Calculated properties

crystal  symmetry  theory  magnetic moment per atom [Bohr magnetons per atom]
hexagonal RbCrS$_{2}$O$_{6}$  P6$_{3}$mc, hexagonal  r2SCAN  0.30
tetragonal IrCoNiAl$_{3}$  P4mm, tetragonal  LDA (VWN)  0.03